Calculations on gaseous SiH2(OMe2) (name: (dimethyl ether)dihydridosilicon) with binary-encounter-Bethe (BEB) theory on Hartree-Fock orbitals with an ωB97M-V threshold (remark: not checked against measurements) yield a rate coefficient for ionization by electron impact (Maxwell–Boltzmann distribution, k_BT_e = 2 eV) of 9.9e-16 m³/s, a rate coefficient for ionization by electron impact (Maxwell–Boltzmann distribution, k_BT_e = 3 eV) of 5.1e-15 m³/s, a rate coefficient for ionization by electron impact (Maxwell–Boltzmann distribution, k_BT_e = 5 eV) of 2.4e-14 m³/s and a rate coefficient for ionization by electron impact (Maxwell–Boltzmann distribution, k_BT_e = 10 eV) of 9.7e-14 m³/s.